Calculated properties

a stack of two identically oriented WSe<sub>2</sub> monolayers with an interlayer registry halfway between AbA BcB and AbA CaC (sites lettered from the bottom, anions in capitals, in an applied vertical field D/ε0, positive upward, atoms held fixed) was studied in rev-vdW-DF2 (remark: not checked against measurements), where its energy relative to AbA BcB stacking at 2 V/nm equals 15.82 meV per unit cell.

Within DFT-LDA, a parallel bilayer of MoSe2 midway between AbA BcB and AbA CaC stacking (sites lettered from the bottom, anions in capitals, in an applied vertical field D/ε0, positive upward, atoms held fixed) (remark: not checked against measurements) is found to have an energy relative to AbA BcB stacking at 2 V/nm of 19.68 meV per unit cell.